Q: What does DFT-PBEsol give for BaSrPd2Ge6 (space group No. 38)?
A: The mean Sr–neighbor distance (17 nearest neighbors) is 3.422 angstrom.